DFT results

With HSE06 hybrid DFT, we obtain for interstitial-type O defect near the interface of an orthorhombic HfO<sub>2</sub>(100) layer on non-crystalline SiO<sub>2</sub> (0.5 Å into amorphous SiO<sub>2</sub> from interface 1, bonded to 1 Hf + 1 O at charge +1 and to 1 Hf + 1 Si at charge -2) (remark: one site in one model; this method missed its lab check) an a<sub>iso</sub> (17O, atom with the most spin, q = -1) of -42.9 MHz. With HSE06 hybrid DFT, we obtain for near-interfacial O_i defect in an a-HfO<sub>2</sub>/a-In<sub>3</sub>GaZn<sub>2</sub>O<sub>8</sub> stack (4.3 Å into amorphous In<sub>3</sub>GaZn<sub>2</sub>O<sub>8</sub> from interface 2, bonded to 1 In + 2 O at charge +2 and to 3 In + 1 Zn at charge -2) (remark: one site in one model; this method missed its lab check) an a<sub>iso</sub> (17O, atom with the most spin, q = -1) of -35.2 MHz. With HSE06 hybrid DFT, we obtain for Zn-on-Hf substitutional defect near the amorphous HfO<sub>2</sub>/amorphous InGaZnO<sub>4</sub> heterointerface (interface 2, depth 1.3 Å into a-HfO<sub>2</sub>, 6 oxygen neighbors) (remark: one site in one model; this method missed its lab check) an a<sub>iso</sub> (17O, atom with the most spin, q = -1) of -45.0 MHz. With HSE06 hybrid DFT, we obtain for nitrogen substituting for oxygen together with added hydrogen near the amorphous HfO<sub>2</sub>/amorphous In<sub>2</sub>O<sub>3</sub> interface (2.3 Å from interface 1 on the amorphous In<sub>2</sub>O<sub>3</sub> side) (remark: one site in one model; the passivant doesn't stay bonded at the defect; this method missed its lab check) an a<sub>iso</sub> (17O, atom with the most spin, q = +4) of -37.6 MHz. Calculations on interstitial O near the interface of SiO<sub>2</sub> with the polar 4H-SiC faces, (0001) and (000-1) (5.0 Å into the amorphous SiO<sub>2</sub> from interface 2, the C face, (000-1), of 4H-SiC against SiO<sub>2</sub>, bonded to 2 Si at charge 0, bonded to 2 Si at charge -2) with HSE06 hybrid DFT (remark: one site in one model; its depth differs with its charge; this method missed its lab check) yield an a<sub>iso</sub> (17O, atom with the most spin, q = -1) of -41.9 MHz. Calculations on a regular O atom (as a self-trapping site) near the interface of amorphous Al2O3 on amorphous InGa3Zn2O8 (interface 2, depth 3.8 Å into a-Al<sub>2</sub>O<sub>3</sub>, 2 aluminum neighbors) with HSE06 hybrid DFT (remark: one site in one model; this method missed its lab check) yield an a<sub>iso</sub> (17O, atom with the most spin, q = +1) of -51.6 MHz. With HSE06+D3(BJ), we obtain for a near-interfacial O_i defect in the a-HfO<sub>2</sub>/single-layer MoS<sub>2</sub> heterostructure (0.4 Å into the monolayer MoS2 from interface 1, bonded to 3 Hf at charge +1, bonded to 3 Hf at charge -2) (remark: one site in one model; its depth differs with its charge; this method missed its lab check) an a<sub>iso</sub> (17O, atom with the most spin, q = -1) of -49.5 MHz. Calculations on Zn-on-Hf substitutional defect near the amorphous HfO<sub>2</sub>/amorphous InGa<sub>3</sub>Zn<sub>2</sub>O<sub>8</sub> heterointerface (interface 2, depth 0.9 Å into a-HfO<sub>2</sub>, 6 oxygen neighbors) with HSE06 hybrid DFT (remark: one site in one model; this method missed its lab check) yield an a<sub>iso</sub> (17O, atom with the most spin, q = -1) of -48.8 MHz. With HSE06 hybrid DFT, we obtain for a near-interfacial (V_In + 2 H) defect in the a-Al<sub>2</sub>O<sub>3</sub>/bixbyite In<sub>2</sub>O<sub>3</sub>(001) heterostructure (3.7 Å from interface 1, on the bixbyite In<sub>2</sub>O<sub>3</sub> side) (remark: one site in one model; this method missed its lab check) an a<sub>iso</sub> (17O, atom with the most spin, q = +2) of -50.0 MHz. Calculations on In on Hf's site near the interface of amorphous HfO2 on amorphous InGaZn4O7 (6.0 Å into the amorphous HfO2 from interface 2, at a site bonded to 6 O) with HSE06 hybrid DFT (remark: one site in one model; this method missed its lab check) yield an a<sub>iso</sub> (17O, atom with the most spin, q = 0) of -52.5 MHz.